First-principles data

ωB97M-V/SMD//B3LYP-D4 predicts that HF-induced splitting of Ti(OH)3-OTi(OH)3 (TiO2 model cluster) at its Ti–O bond with H3O⁺ as co-reactant under aqueous conditions (3 more waters included explicitly, 1 mol dm⁻³ etchant with its components already associated, metal first takes up the new ligand) (remark: this method missed its lab check; rough, as its top isn't a saddle; the metal has fewer neighbors than in many solids, so may react far more easily than its film; the metal may hold too few waters; ωB97M-V's barriers on metals are below measured ones; forms with a further bridge, which can be much lower, were left out) has a log10 of the Eyring rate per bond in s⁻¹ (25 °C, 1 mol/L of preassociated etchant) of 3.1.
r²SCAN-D4/SMD//B3LYP-D4 gives H3PO4-induced splitting of Si(OSiH3)(OH)2-OSiH3 (SiO2 model cluster) at its Si–O bond with H3O⁺ as co-reactant under aqueous conditions (microsolvated by 3 additional H2O, c(preassociated etchant) = 1 mol/L, associative path) (remark: this method missed its lab check; the change with temperature is unreliable) a log10 of the Eyring rate per bond in s⁻¹ (80 °C, 1 mol/L of preassociated etchant) of 0.1 and a log10 of the Eyring rate per bond in s⁻¹ (160 °C, 1 mol/L of preassociated etchant) of 0.4.
r²SCAN-D4/SMD//B3LYP-D4 predicts that the aqueous cleavage of the Ti-O bond of Ti(OSiH3)2(OH)-OSiH3 (a cluster model of a silicate of Ti) by F⁻ (3 further explicit waters, etchant at 1 mol/L, a path on which the metal first binds the new group) (remark: this method missed its lab check; the change with temperature is unreliable; the metal has fewer neighbors than in many solids, so may react far more easily than its film; the metal may hold too few waters; ωB97M-V's barriers on metals are below measured ones; forms with a further bridge, which can be much lower, were left out) has a log10 of the Eyring rate per bond in s⁻¹ (80 °C, 1 mol/L of etchant) of 7.6.
r²SCAN-D4/SMD//B3LYP-D4 predicts that the aqueous oxidation of the Si-Si bond of SiH3-SiH3 (a cluster model of silicon) by H2SO5 (3 further explicit waters, etchant at 1 mol/L, its parts already together, one-step oxidation) (remark: this method missed its lab check; another saddle is lower in this method) has a log10 of the Eyring rate per bond in s⁻¹ (25 °C, 1 mol/L of preassociated etchant) of -3.0.